Compound & Space group & Case & Functional & Semilocal ionisation energy [eV] & Semilocal electron affinity [eV] \\
\hline
CaTiCl6 & R-3, no. 148 & (01-12) facet & r²SCAN+rVV10 & 7.94 & 5.60 \\
UTaO5F & P-1, no. 2 & (100) facet & r²SCAN & 9.13 & 6.83 \\
KLiBi2O6 & P-31m, no. 162 & (0001) facet & r²SCAN+rVV10 & 4.96 & 2.76 \\
PbHfF8 & Amm2, no. 38 & (100) facet & r²SCAN+rVV10 & 11.62 & 9.25 \\
ZnTiF6 & R-3, no. 148 & (01-12) facet & r²SCAN+rVV10 & 9.93 & 5.38 \\
Tl2WSe4 & C222, no. 21 & (001) facet & r²SCAN+rVV10 & 5.26 & 4.29 \\
TlGaSiTe4 & I-4 & (112) surface, against: TiO2 & r²SCAN & 5.43 & 3.99 \\
CaHgO2 & R-3m, no. 166 & (01-12) facet & r²SCAN+rVV10 & 5.57 & 2.76 \\